Simulation summary

formula & space group & functional & absorption of a small sphere in water (400 to 700 nm) [μm²/μm³] & absorption of a small sphere in water (700 to 1350 nm) [μm²/μm³] \\
\hline
ZnRh$_{4}$Y$_{3}$ & No. 166 & DFT (r2SCAN) & 20 & 5.6 \\
Rh$_{4}$Ni$_{5}$ & No. 139 & DFT (r2SCAN) & 10 & 2.6 \\
Al$_{2}$Au$_{3}$Zr & No. 194 & DFT (r2SCAN) & 16 & 5.3 \\
Al$_{2}$Pt$_{3}$Sr & No. 191 & DFT (r2SCAN) & 25 & 4.0 \\
GaRu$_{4}$Ti$_{3}$ & No. 47 & DFT (r2SCAN) & 6.6 & 2.7 \\
Ga$_{9}$Pd$_{3}$Sr & No. 12 & DFT (r2SCAN) & 12 & 3.0 \\
corundum-type Tl$_{2}$O$_{3}$ & - & DFT (r2SCAN) & 8.0 & 3.8 \\
PdNTe & No. 14 & r2SCAN+rVV10 & 24 & 5.1 \\
Sc3Ag4Si4 & Immm & DFT (r2SCAN) & 13 & 4.8 \\
AuCu$_{2}$Si & No. 47 & DFT (r2SCAN) & 17 & 2.7 \\
ZrScNS & No. 160 & DFT (r2SCAN) & 24 & 6.2 \\
Sr2Mg3Au2 & C2/m & DFT (r2SCAN) & 26 & 5.3 \\
In$_{7}$Cu$_{5}$Sc & No. 44 & DFT (r2SCAN) & 8.8 & 3.0 \\
In$_{3}$CuIr$_{2}$La$_{3}$ & No. 189 & DFT (r2SCAN) & 15 & 5.2 \\
TiCu$_{2}$S$_{4}$ & No. 74 & DFT (r2SCAN) & 22 & 7.1 \\
SnZr$_{3}$C & No. 63 & DFT (r2SCAN) & 14 & 6.1 \\